Calculations on Cu2AgAl3O6 (C2/m) with vdW-DF-cx (remark: doubtful: it includes the strain energy of another functional's geometry) yield an energy of mixing ΔE_mix (reference states: CuAlO₂ and AgAlO₂, both in space group R3̄m) of 12.81 meV/atom.